We ran PBE on a freestanding sheet of TiZrPTe2 (in-plane uniaxial ε = +4.8%, ⊥ shortest lattice translation, other dimensions kept constant) and found that its work function is 5.08 eV. When HfTiO4 (I-4m2) (-0.75% biaxial strain in the (001) plane) is calculated with PBE, the lowest optical phonon at the zone centre (negative if imaginary) is -107.0 cm⁻¹, the mean electronic relative permittivity is 5.364, the long-wavelength refractive index (mean over directions) is 2.316 and the birefringence (extraordinary less ordinary index) is -0.148. Measurements on HfTiO4 (orthorhombic, Pbcn) find a refractive index of 2.2 (film, at 550 nm, annealed, XPS Hf:Ti 0.38:0.62). When MoAsF (R3m) is calculated with PBE+D3(BJ), the computed band gap is 1.07 eV. We ran SevenNet-0 (machine-learned potential) on ScTaO4 (Pc, No. 7) and found that its lowest optical phonon at the zone centre (negative if imaginary) is 105.7 cm⁻¹. When ordered Mg0.5Zn0.5SnO3 (R3, No. 146) (under 4 GPa) is calculated with r2SCAN, the computed band gap is 2.73 eV. We ran HSEsol on AlBP2 (P3m1, No. 156) and found that its computed band gap is 0.00 eV. We ran MACE-MPA-0 (machine-learned potential) on TlGaPAs (I-4m2, No. 119) and found that its shear modulus (Hill average) is 19.62 GPa, its Young's modulus (Hill average) is 52.88 GPa, its highest zone-centre vibration of the computed cell is 285.6 cm⁻¹ and its energy relative to the Pmm2 order is 1.463 meV/atom. When Al4HfZrC5 (R3m, No. 160) (under 4.5 GPa) is calculated with LDA, the change in volume is -2.102 %. We ran r2SCAN on a freestanding sheet of InS and found that its ionization energy is 6.68 eV. We ran HSE03 on K2Na2H4SeS3 (Cm, No. 8) ([100], [010] shear strain component = +6.75%) and found that its computed smallest direct gap is 3.707 eV. When AlBN2 (P3m1, No. 156) (under 4 GPa) is calculated with mBJ, the hole mass (harmonic mean over directions) is 0.882 m_e. When Zn3S2Se (P3m1, No. 156) (+2.4% equibiaxial strain in (11-20)) is calculated with Stillinger-Weber (force field), the energy relative to the unstrained cell is 9.001 meV/atom and the mean in-plane stress, positive in tension is 2.829 GPa. When ordered Ge0.5Sn0.5O2 (Cmmm, No. 65) is calculated with rSCAN (remark: doubtful: it includes the strain energy of another functional's geometry), the formation energy is -1.85 eV per atom. We ran PBEsol on ZrSi2O6 (C222, No. 21) and found that its volume is 17.2 Å³ per atom. When ordered Sn0.25Ge0.75Se (Pm, No. 6) (-0.75% equibiaxial strain in (001)) is calculated with HSE06@PBE, the computed smallest direct gap is 1.178 eV. When Cu4NCl (P-43m, No. 215) is calculated with PBEsol (remark: doubtful), the hole mass (harmonic mean over directions) is 1.164 m_e.